DFT results

crystal & system & method & remark & work function Φ [eV] \\
\hline
VSn$_2$PtS$_8$ & freestanding sheet, -0.8% biaxial strain in its plane & PBEsol & - & 6.13 \\
HfSnS$_2$Se$_2$ & freestanding sheet & r2SCAN & doubtful & 6.02 \\
HfSnSe$_4$ & freestanding sheet & PBE & - & 5.89 \\
ZrSnSe$_4$ & freestanding sheet, +1.2% uniaxial strain in its plane, at right angles to a shortest lattice vector & PBEsol & - & 5.83 \\
ordered Hf$_{0.5}$Ti$_{0.5}$Se$_2$ & freestanding sheet & PBE & doubtful & 5.27 \\
TiTaS$_2$Te$_2$ & freestanding sheet & r2SCAN & - & 4.75 \\
ordered ZrPCl$_{0.5}$Br$_{0.5}$ & freestanding sheet, -2% biaxial strain in its plane & HSE06 & doubtful & 3.67 \\
Fe2STe & sheet, +2.4% uniaxial strain in its plane, at right angles to a shortest lattice vector & MS2 & doubtful & 4.42 \\
TaRe$_2$S$_5$Se & freestanding sheet & r2SCAN & doubtful & 4.74 \\
VWS2Se2 & sheet, on the lattice of NbWS2Se2 & PBE & doubtful & 5.81 \\
SnSTe & freestanding sheet, +1% biaxial strain in its plane & PBE & doubtful & 5.79 \\
tungsten(IV) sulfide & freestanding sheet, +2% biaxial strain in its plane & PBE & - & 5.68 \\
lithium gallium ditelluride & freestanding sheet, on the lattice of InGaTe2 & PBE+SOC & doubtful & 5.92 \\
MoReS$_4$ & freestanding sheet, -1.2% biaxial strain in its plane & PBE & - & 4.52 \\
LuNbS6 & sheet, -1.5% uniaxial strain in its plane, at right angles to a shortest lattice vector & PBE & - & 5.79 \\
WSSe & freestanding sheet, on the lattice of PtSSe & PBEsol & doubtful & 5.00 \\
TiSSe & freestanding sheet & PBEsol & doubtful & 5.50 \\
CoO2 & sheet, +3.2% uniaxial strain in its plane, at right angles to a shortest lattice vector & WC & - & 7.73 \\
MnPTe$_3$ & freestanding sheet & PBEsol & - & 4.35 \\
HfVS$_4$ & freestanding sheet, +4% biaxial strain in its plane & PBE & - & 6.06 \\
vanadium(IV) selenide & freestanding sheet, +2.4% biaxial strain in its plane & HSE06 & not the ground state; doubtful: this k-mesh is coarse for a metal & 4.79 \\
LiFeI$_4$ & freestanding sheet & PBE & - & 5.47 \\
tantalum(IV) telluride & freestanding sheet & PBEsol & - & 4.96 \\
molybdenum(IV) telluride & freestanding sheet, -1% uniaxial strain in its plane, at right angles to a shortest lattice vector & PBE & - & 4.52 \\